DFT results

Within HSE06 hybrid DFT, bismuth at the gallium position (BiGa) in CuAu-ordered AlGaAs2 (P-4m2) (ordered alloy) is found to have a most positive stable charge state of 2 e and a minimum stable charge state of 0.00 e.

Phosphorus at the oxygen position (PO) in o-HfO2 (Pca2_1) (Wyckoff 4a site, coordinated by 3 Hf and 1 O, mean neighbour distance 2.21 Å) was studied in r²SCAN with HSE06 band edges (remark: a further charge may be stable; this method missed its lab check), where its most positive stable charge state equals 7 e and its minimum stable charge state equals -1 e.

Ge on Dy's site in Dy2O3 (Ia-3) (on the 8a site with 6 O neighbours at a mean 2.28 Å) was studied in DD-RSH-CAM (remark: this method missed its lab check), where its most positive stable charge state equals 1 e and its minimum stable charge state equals -1 e.

Within HSE06 hybrid DFT, the nickel interstitial (Ni_i) in h-BN (P6_3/mmc) (remark: a lower state may be missing; this method missed its lab check) is found to have a most positive stable charge state of 2 e.

Within r²SCAN with HSE06 band edges, the boron interstitial (B_i) in rhombohedral YOF (R-3m) (remark: a lower state may be missing) is found to have a most positive stable charge state of 3 e and a minimum stable charge state of -3 e.

Within DD-RSH-CAM, Ce on Ga's site in beta-Ga2O3 (C2/m) (on the 4i site with 6 O neighbours at a mean 2.00 Å) (remark: a further charge may be stable; not checked against measurements) is found to have a most positive stable charge state of 1 e and a minimum stable charge state of 0.00 e.

Within r²SCAN with HSE06 band edges, titanium at the copper position (TiCu) in cuprite Cu2O (remark: a further charge may be stable; this method missed its lab check) is found to have a most positive stable charge state of 2 e and a minimum stable charge state of 0.00 e.

Within HSE06 hybrid DFT, the nitrogen interstitial (N_i) in 4H-SiC (P6_3mc) (remark: a lower state may be missing; a charge may not be stable; this method missed its lab check) is found to have a most positive stable charge state of 2 e.

Er on Cd's site in zinc-blende CdS (F-43m) was studied in DD-RSH-CAM (remark: a further charge may be stable; this method missed its lab check), where its most positive stable charge state equals 1 e and its minimum stable charge state equals 0.00 e.

The sodium interstitial (Na_i) in zinc blende ZnSe was studied in DD-RSH-CAM (remark: a lower state may be missing; this method missed its lab check), where its most positive stable charge state equals 1 e and its minimum stable charge state equals 0.00 e.

The fluorine interstitial (F_i) in cubic Y2O3 was studied in DD-RSH-CAM (remark: a lower state may be missing; the guest may have taken a host atom's site; a further charge may be stable; this method missed its lab check), where its most positive stable charge state equals 1 e.

Ru on Sc's site in ScAl7N8 (Cm) (an ordered alloy) was studied in r²SCAN with HSE06 band edges, where its most positive stable charge state equals 3 e and its minimum stable charge state equals -2 e.

Within DD-RSH-CAM, the tantalum interstitial (Ta_i) in hexagonal La2O3 (remark: a lower state may be missing; a further charge may be stable; this method missed its lab check) is found to have a most positive stable charge state of 5 e and a minimum stable charge state of 0.00 e.

Within r²SCAN with HSE06 band edges, calcium at the germanium position (CaGe) in zinc blende GeSi (remark: a further charge may be stable) is found to have a most positive stable charge state of 0.00 e and a minimum stable charge state of -2 e.

Phosphorus at the selenium position (PSe) in As2Se3 (C2/m) (Wyckoff letter i, multiplicity 4, bonded to 3 As, mean bond length 2.64 Å) was studied in DD-RSH-CAM (remark: this method missed its lab check), where its most positive stable charge state equals 1 e and its minimum stable charge state equals -1 e.

chromium adatom on a free-standing trigonal-prismatic (2H) WSe2 monolayer was studied in HSE06 hybrid DFT, where its maximum stable charge state equals 1 e and its lowest stable charge state equals 0.00 e.

Within DD-RSH-CAM, carbon at the zirconium position (CZr) in ZrHfO4 (Cmmm) (remark: the carriers may be the host's own; a charge may not be stable; a further charge may be stable) is found to have a most positive stable charge state of 4 e.

Silver at the indium position (AgIn) in zinc blende InP was studied in HSE06 hybrid DFT, where its most positive stable charge state equals 0.00 e and its minimum stable charge state equals -2 e.

Vanadium on a lattice site in diamond (C) was studied in DD-RSH-CAM (remark: this method missed its lab check), where its most positive stable charge state equals 1 e and its minimum stable charge state equals -1 e.

Niobium at the titanium position (NbTi) in tausonite (TiSrO3) was studied in HSE06 hybrid DFT (remark: a further charge may be stable; this method missed its lab check), where its most positive stable charge state equals 1 e and its minimum stable charge state equals 0.00 e.

Within HSE06 hybrid DFT, tantalum at the titanium position (TaTi) in anatase TiO2 (I4_1/amd) (remark: a further charge may be stable; this method missed its lab check) is found to have a most positive stable charge state of 1 e and a minimum stable charge state of 0.00 e.

Erbium at the zirconium position (ErZr) in zircon-type ZrSiO4 was studied in HSE06 hybrid DFT (remark: a lower state may be missing; a further charge may be stable; not checked against measurements), where its most positive stable charge state equals 1 e and its minimum stable charge state equals -1 e.

Within r²SCAN+rVV10 with HSE06 band edges, La on Sn's site in α-SnO (P4/nmm) (remark: a further charge may be stable; this method missed its lab check) is found to have a most positive stable charge state of 1 e and a minimum stable charge state of 0.00 e.

Within r²SCAN with HSE06 band edges, interstitial N in diamond-cubic Ge (Fd-3m) (remark: a further charge may be stable; a lower state may be missing; this method missed its lab check) is found to have a most positive stable charge state of 0.00 e and a minimum stable charge state of -1 e.